First-principles data

compound  symmetry  method  result
CrNbSe₄  P-6m2  HSE  theoretical band gap 0.0 eV
Cs₃RbRe₂O₈  C2/m  r²SCAN  formation enthalpy -1.9 eV/atom